Simulation summary

r²SCAN+rVV10 predicts that tetragonal In2TeSe in P4mm has a formation energy of -0.45 eV atom⁻¹.
r2SCAN gives TiNiPtGa in I-4m2 a formation energy of -0.73 eV atom⁻¹.
r2SCAN predicts that V3Mn in Pm-3n has a formation energy of -0.06 eV atom⁻¹.
r2SCAN gives Mn2Ni9Te in P4/mmm a formation energy of -0.11 eV atom⁻¹.
r²SCAN+rVV10 predicts that hexagonal Ba5Sb3Cl in P6_3/mcm has a formation energy of -1.66 eV atom⁻¹.
r²SCAN+U gives triclinic Ce4Pu3O12 in P-1 a formation energy of -3.75 eV atom⁻¹.
r²SCAN+rVV10 predicts that Rb3Y3PuTe8 in R-3m has a formation energy of -1.53 eV atom⁻¹.
r2SCAN gives tetragonal Tl3Mg2F7 in I4/mmm a formation energy of -2.88 eV atom⁻¹.
r2SCAN gives La5Ni2Cu in I4/mcm a formation energy of -0.15 eV atom⁻¹.
r2SCAN predicts that monoclinic Li2YbGeO2S2 in C2 has a formation energy of -1.85 eV atom⁻¹.
r2SCAN predicts that rhombohedral Ra3SeO6 in R-3 has a formation energy of -2.10 eV atom⁻¹.
r2SCAN predicts that cubic Ti2CoRh in Fm-3m has a formation energy of -0.59 eV atom⁻¹.